Computed values

formula & space group & case & theory & remark & electron effective mass [electron masses] & experiment \\
\hline
Sc2SbFeO6 & Cm & - & PBEsol & doubtful & 4.67 & - \\
HfWO5 & Cc & - & WC & doubtful & 1.50 & - \\
AlPO$_4$ & I$\bar{4}$ & -1.5% isotropic strain within the (001) plane & optB88-vdW & - & 0.56 & - \\
SnPtS$_4$ & Imma & - & PBE & - & 0.45 & - \\
MgZnO2 & Cm & +4.5% uniaxial strain along [001] & r2SCAN & - & 0.28 & - \\
In$_2$SeS & R3m & - & LDA & - & 0.09 & - \\
Ga$_2$GeSiO$_7$ & Cm & - & PBEsol & - & 0.32 & - \\
Zn$_3$SeTe$_2$ & I$\bar{4}$m2 & - & mBJ & - & 0.18 & - \\
beta-InSe & P6$_3$/mmc & - & PBE+D3(BJ) & - & 0.07 & InSe (phase not stated): electron mass 0.143 m_e \\
InAl$_3$PAs$_3$ & Pm & - & PBE+D4 & - & 0.29 & - \\
BeZnS$_2$ & P3m1 & - & PBEsol & - & 0.46 & - \\
Cd$_3$Hg$_3$Be$_5$ZnS$_{12}$ & P31m & -4.5% biaxial strain in (0001), no Poisson relaxation & GLLB-SC & - & 0.23 & - \\
α-cristobalite SiO$_2$ & - & - & PBEsol & - & 0.54 & SiO2 (amorphous): electron mass 0.5 m_e (film, tunnelling effective mass, thermally grown thin oxide, Fowler-Nordheim tunnelling) \\
CrMo$_3$O$_{12}$ & Pm & uniaxially strained by +1% along [010] & rVV10 & doubtful: the k-points may have missed a band edge, or a crossing of bands & 1.68 & - \\
Ba4GaTaO8 & C2/m & +3.6% uniaxial strain along [100], other dimensions held & PBE & doubtful & 1.50 & - \\
Cs2AgSbCl6 double perovskite & Fm-3m & +2% biaxial strain in the (110) plane, other dimensions held & LDA & doubtful & 0.34 & - \\
HfSnSi$_2$O$_8$ & Pm & +2% isotropic strain within the (001) plane & r2SCAN & - & 0.45 & - \\
ZnSiO$_3$ & Ibam & uniaxially strained by -0.5% along [010] & PBEsol & - & 0.46 & - \\
GeSi3O8 & C2 & +2% biaxial strain in the (001) plane, other dimensions held & PBE+D3(BJ) & - & 0.62 & - \\
ScGa$_4$Al$_3$N$_8$ & Pm & uniaxially strained by -1% along [100] & r2SCAN & - & 0.26 & - \\
Cs$_2$SnGeBr$_3$Cl$_3$ & Pmmm & +3% biaxial strain in (001), no Poisson relaxation & PBEsol & doubtful: the gap is so narrow that the bands may be inverted & 0.11 & - \\
YScGa$_4$N$_6$ & Cm & +1.2% isotropic strain within the (001) plane & PBE & - & 0.41 & - \\
NaAu$_7$O$_4$ & C2/m & - & PBEsol & - & 2.09 & - \\
Mo$_4$Se$_3$S$_5$ & Cm & -2.4% isotropic strain within the (100) plane & GFN1-xTB (tight binding) & doubtful: it relaxed to a cell whose proportions differ from the given one's by over 8% & 1.07 & - \\